Simulation summary

r2SCANh gives Al$_{24}$Sc$_7$LaN$_{32}$ (Cmm2) a theoretical E$_g$ of 3.6 eV.

r2SCANh predicts that Ti$_{15}$Ca$_8$SiO$_{40}$ (Cm) has a theoretical E$_g$ of 4.0 eV.

HSE06 predicts that Li2BrCl (P4/mmm) has a theoretical E$_g$ of 6.8 eV.

DD-RSH-CAM with spin-orbit coupling gives CaSr$_2$P$_2$ (Pnma) a theoretical E$_g$ of 1.5 eV.

G0W0 with spin-orbit coupling predicts that BaSnF4 (P4/nmm) has a theoretical E$_g$ of 6.0 eV.

evGW0 predicts that PdN$_2$O$_6$ (P2$_1$/c) has a theoretical E$_g$ of 4.4 eV.

HSE06 predicts that MoYO$_3$ (Pnma) has a theoretical E$_g$ of 2.7 eV.

HSE06+D3 predicts that CdBa$_2$As$_2$ (Cmc2$_1$) has a theoretical E$_g$ of 1.2 eV.

r²SCAN predicts that TiGe$_2$O$_6$ (C2/c) has a theoretical E$_g$ of 3.8 eV.

r²SCAN predicts that TiBi$_2$O$_5$ (Cmc2$_1$) has a theoretical E$_g$ of 3.0 eV.

an optimally tuned hybrid with spin-orbit coupling predicts that Cu2Ga2Te3S (C2) has a theoretical E$_g$ of 1.4 eV.

HSE06 predicts that V$_4$Ti$_2$O$_9$ (P$\bar{3}$c1) has a theoretical E$_g$ of 1.5 eV.

HSE06 predicts that TcCs$_2$I$_4$Cl$_2$ (I4/mmm) has a theoretical E$_g$ of 1.9 eV.

MS2 gives CoAl4 (Cmmm) a theoretical E$_g$ of 0.0 eV.

r2SCAN+rVV10 gives Sc3C (R-3m) (no spin) a theoretical E$_g$ of 0.0 eV.

HSE06+D3 predicts that CdC2Se2O6F6 (R-3) has a theoretical E$_g$ of 5.5 eV.

r²SCAN gives Zr5VSb2 (I4/mcm) a theoretical E$_g$ of 0.0 eV.

r2SCAN+rVV10 predicts that GaRbGeAs$_4$ (Pnma) has a theoretical E$_g$ of 0.7 eV.

r²SCAN predicts that CrB-type ZrSi (spin polarization neglected) has a theoretical E$_g$ of 0.0 eV. In the lab, ZrSi (phase not stated) shows a band gap of 0 eV (metallic, no gap).

r2SCAN+rVV10 predicts that K$_3$TlTe$_2$O$_6$ (P$\bar{3}$) has a theoretical E$_g$ of 3.0 eV.

DD-RSH-CAM with spin-orbit coupling predicts that Ag2BeSiSe4 (I-4) has a theoretical E$_g$ of 2.9 eV.

HSE06 predicts that Hf$_2$Ce$_5$O$_{12}$ (C2/m) has a theoretical E$_g$ of 0.2 eV.

HSE06 gives Sm$_3$SbO$_3$ (C2/m) (remark: 4f levels left out) a theoretical E$_g$ of 1.1 eV.

HSE06 predicts that Sn$_6$GeO$_8$ (F$\bar{4}$3m) has a theoretical E$_g$ of 2.3 eV.

DD-r2SCANH with spin-orbit coupling gives Sn$_2$ZnBeAs$_4$ (I$\bar{4}$) a theoretical E$_g$ of 1.0 eV.

HSE06 gives Sr7ZnAl12O24Se2 (R3m) a theoretical E$_g$ of 3.9 eV.

DD-r2SCANH with spin-orbit coupling predicts that Cs$_2$CdFeC$_6$N$_6$ (Fm$\bar{3}$m) has a theoretical E$_g$ of 7.7 eV.

HSE06 predicts that MnSb$_7$As$_{24}$Te$_{48}$ (Cm) has a theoretical E$_g$ of 0.0 eV.

HSE06 gives Na$_3$BN$_2$ (P2$_1$/c) a theoretical E$_g$ of 2.9 eV.

HSE06 gives ordered ZnSn$_{0.5}$Si$_{0.5}$As$_2$ (I$\bar{4}$) a theoretical E$_g$ of 1.4 eV.

r2SCAN+U+rVV10 gives Ti$_2$CrO$_5$ (P$\bar{1}$) a theoretical E$_g$ of 0.8 eV.

HSE06 predicts that RbCu2TaSe4 (Ama2) has a theoretical E$_g$ of 2.6 eV.